Calculated properties

According to SevenNet-l3i5 (machine-learned potential), SnZn2AuBa (I4mm) has an atomic volume of 25 Å^3/atom. At the r²SCAN+rVV10+SOC level, LaLuCo2Si2 (Imma) (+2.4% uniaxial strain along [100], other dimensions held) shows a calculated Eg of 0.0 eV. According to HSE06, Cs3FrBr4Cl4 (Amm2) has a ΔHf of -1.4 eV per atom. According to r2SCAN, P2Te2O7 (C2/m) has a ΔHf of -1.1 eV per atom. According to PBEsol+SOC, Ni8Ru (I4/mmm) has a magnetic moment of 0.6 μB per atom. According to MACE-MPA-0 (machine-learned potential), antiperovskite AlCo3C has an atomic volume of 10 Å^3/atom. According to HSE06, Pt3WMo2Nb6 (Immm) has an atomic volume of 17 Å^3/atom. According to PBEsol, AgMg2GaO4 (I-42m) has a ΔHf of -2.0 eV per atom. At the PBEsol level, Tl3InP2Bi2 (C2) shows a mean density of states in a window of roughly ±0.4 eV centred on EF of 0.161 states/eV per atom, a highest Gamma-point phonon wavenumber of the calculated cell of 288.5 cm-1 and an energy of mixing ΔE_mix (reference states: In2PBi and Tl2PBi, both in space group I-42d) of 2.315 meV/atom. At the r2SCAN level, SnCd4Se5 (I4/mmm) shows a mass per unit volume of 6.731 g/cm^3, an average nearest-neighbor distance of 2.828 Å, a unit-cell edge length a of 4.072 Å, a lattice constant c of 28.66 Å and an average Se-site bond length (6 nearest neighbors) of 2.875 Å. At the PBEsol level, Zn3Cd3S2Se4 (P3m1) (ε = +1.6% along [1-100], all other strain components zero) (remark: without LO-TO splitting) shows a highest optical phonon frequency at Γ of 311 cm-1. At the PET-OMat-S (machine-learned potential) level, Ga2GeTe (I-42d) (remark: without LO-TO splitting) shows a highest optical phonon frequency at Γ of 271 cm-1. At the PBEsol level, PtPdH6 (R-3) ((10-10)-plane biaxial strain: +1.6%) shows an atomic volume of 8 Å^3/atom. At the r2SCAN level, ordered Ba0.5Sr2.5SiO5 (Fmm2) ((001)-plane biaxial strain: -2.4%) shows a unit-cell edge length a of 9.589 Å, a unit-cell parameter b of 10.59 Å, a lattice constant c of 10.19 Å, a mass per unit volume of 5.083 g/cm^3, an average nearest-neighbor distance of 2.017 Å and a shortest Si nearest-neighbour distance of 1.624 Å. At the PBEsol level, InKO2 (P6_3/mmc) ((11-20)-plane biaxial strain: +2%) (remark: without LO-TO splitting) shows a highest optical phonon frequency at Γ of 485 cm-1. At the r2SCAN level, CaRbH2F (P4/mmm) (ε = +1.6% along [100], all other strain components zero) shows a minimum optical phonon frequency ω_min at the Γ point (imaginary modes negative) of 65.32 cm-1, a one-third of the trace of the high-frequency dielectric tensor of 2.631 and a long-wavelength refractive index n∞ averaged over polarisation directions of 1.622.